Q: What does hybrid DFT (HSE06) give for Bi2Si3O9 [P63/m]?
A: The theoretical maximum gap around the Fermi energy is 5.035 eV and the theoretical energy separation between the highest filled and lowest empty states is 5.035 eV.

Task: estimate the hybrid DFT (HSE06) result for tin incorporated on the calcium sublattice (SnCa) in orthorhombic CaGeO3 perovskite (substitution level 1/8) (remark: doubtful).
Answer: theoretical maximum gap around the Fermi energy 1.862 eV

Q: What does HISS give for lanthanum incorporated on the barium sublattice (La_Ba) (10-fold site) in barium vanadium oxide Ba2V3O9 [P21, No. 4] (substitution level 1/4) (remark: doubtful)?
A: The theoretical maximum gap around the Fermi energy is 2.415 eV and the theoretical energy separation between the highest filled and lowest empty states is 2.415 eV.

Task: estimate the BLYP result for a neutral arsenic-on-phosphorus antisite (AsP) (site 3 of 4) in InGa3P2As2 [R3m, No. 160] (48-site supercell).
Answer: theoretical maximum gap around the Fermi energy 0.222 eV and theoretical energy separation between the highest filled and lowest empty states 0.222 eV

Task: estimate the DFT-PBEsol result for the cadmium zinc sulfide CdZn5S6 [R3, No. 146].
Answer: theoretical maximum gap around the Fermi energy 1.884 eV and theoretical energy separation between the highest filled and lowest empty states 1.884 eV

Task: estimate the hybrid DFT (HSE06) result for GaAl3PAs3 [Amm2].
Answer: theoretical maximum gap around the Fermi energy 2.051 eV and theoretical energy separation between the highest filled and lowest empty states 2.051 eV

Task: estimate the HSE03 result for BaCa2MgSi2O8 [P-3].
Answer: theoretical maximum gap around the Fermi energy 6.658 eV and theoretical energy separation between the highest filled and lowest empty states 6.658 eV

Task: estimate the OFR2 result for selenium incorporated on the tungsten sublattice (SeW) in tungsten aluminum oxide WAlO4 [C2/m, No. 12] (substitution level 1/6).
Answer: theoretical maximum gap around the Fermi energy 1.294 eV and theoretical energy separation between the highest filled and lowest empty states 1.294 eV

Task: estimate the DD-PBE0 result for MgCd5SeTe5 [Pm, No. 6].
Answer: theoretical maximum gap around the Fermi energy 1.653 eV and theoretical energy separation between the highest filled and lowest empty states 1.653 eV

Task: estimate the DFT (r2SCAN) result for a neutral Cs vacancy in Cs2LuAgCl6 [Fm-3m] (40-atom cell).
Answer: theoretical maximum gap around the Fermi energy 4.311 eV and theoretical energy separation between the highest filled and lowest empty states 0.000 eV

Q: What does DFT (r2SCAN) give for In substituting for Cu in chalcopyrite CuAlSe2 [I-42d] (10% In)?
A: The theoretical maximum gap around the Fermi energy is 0.854 eV and the theoretical energy separation between the highest filled and lowest empty states is 0.854 eV.
In experiments on undoped CuAlSe2 (chalcopyrite, I-42d), the band gap is 2.67 eV.

Q: What does r2SCAN0 give for KHTeOF4 [P21, No. 4]?
A: The theoretical maximum gap around the Fermi energy is 7.814 eV and the theoretical energy separation between the highest filled and lowest empty states is 7.814 eV.

Q: What does DFT (r2SCAN) give for gold incorporated on the zinc sublattice (AuZn) (site 1 of 2) in cadmium zinc selenide Cd2Zn3Se5 [I-4m2, No. 119] (substitution level 1/9)?
A: The theoretical maximum gap around the Fermi energy is 0.938 eV and the theoretical energy separation between the highest filled and lowest empty states is 0.000 eV.

Task: estimate the hybrid DFT (HSE06) result for germanium incorporated on the arsenic sublattice (GeAs) (next to 4 Ga) in Ga4BAs5 [I-4, No. 82] (substitution level 1/15).
Answer: theoretical maximum gap around the Fermi energy 1.702 eV and theoretical energy separation between the highest filled and lowest empty states 0.000 eV

Q: What does AM05 give for radium incorporated on the cesium sublattice (RaCs) (10-fold site) in cesium manganese iodide Cs3MnI5 [I4/mcm, No. 140] (substitution level 1/12)?
A: The theoretical maximum gap around the Fermi energy is 2.305 eV and the theoretical energy separation between the highest filled and lowest empty states is 0.000 eV.

Task: estimate the hybrid DFT (HSE06) result for nitrogen incorporated on the sulfur sublattice (NS) (5-fold site) in manganese tin sulfide Mn2SnS4 [Cmmm, No. 65] (substitution level 1/16).
Answer: theoretical maximum gap around the Fermi energy 1.074 eV and theoretical energy separation between the highest filled and lowest empty states 0.000 eV